{"compound": "gaseous Si(NsBu2)", "system": "name: (di-sec-butylamido)silicon", "method": "ωB97M-V//ωB97X-D3(BJ)", "remark": "not checked against measurements", "ionization energy without geometry relaxation [eV]": 5.90, "adiabatic ionization energy [eV]": 5.58}
{"compound": "gaseous PbH2", "system": "name: lead dihydride", "method": "CCSD(T)//ωB97X-D3(BJ)", "remark": "not checked against measurements", "ionization energy without geometry relaxation [eV]": 9.04, "adiabatic ionization energy (cation is a weakly bound complex of fragments) [eV]": 6.69, "EA_v [eV]": 0.98, "adiabatic electron affinity (EA_a) [eV]": 1.03, "vertical detachment energy of the anion [eV]": 1.02}
{"compound": "gaseous AlH2(NEtMe)", "system": "name: (ethylmethylamido)dihydridoaluminium", "method": "PBE0-D3(BJ)//ωB97X-D3(BJ)", "ionization energy without geometry relaxation [eV]": 8.30}
{"compound": "gaseous SiI(OMe)3", "system": "name: iodotrimethoxysilane", "method": "B2GP-PLYP-D3(BJ)//ωB97X-D3(BJ)", "remark": "not checked against measurements", "ionization energy without geometry relaxation [eV]": 9.50, "adiabatic ionization energy [eV]": 8.89}
{"compound": "gaseous IrH", "system": "name: iridium monohydride", "method": "r²SCAN-D4//ωB97X-D3(BJ)", "remark": "not checked against measurements", "ionization energy without geometry relaxation [eV]": 8.83, "adiabatic ionization energy [eV]": 8.83}
{"compound": "gaseous IrO2Br", "system": "name: bromodioxoiridium", "method": "ωB97M-V//ωB97X-D3(BJ)", "remark": "not checked against measurements", "ionization energy without geometry relaxation [eV]": 10.43, "adiabatic ionization energy [eV]": 10.27, "adiabatic electron affinity (EA_a) [eV]": 2.74}
{"compound": "gaseous CH2=C=CH2", "system": "name: allene", "method": "B2GP-PLYP-D3(BJ)//ωB97X-D3(BJ)", "ionization energy without geometry relaxation [eV]": 10.17, "adiabatic ionization energy [eV]": 9.52}
{"compound": "gaseous GaMe(SiMe3)", "system": "name: methyl(trimethylsilyl)gallium", "method": "CCSD(T)//ωB97X-D3(BJ)", "remark": "not checked against measurements", "ionization energy without geometry relaxation [eV]": 6.41, "adiabatic ionization energy [eV]": 5.51, "EA_v [eV]": 0.63, "adiabatic electron affinity (EA_a) [eV]": 1.18, "vertical detachment energy of the anion [eV]": 1.59}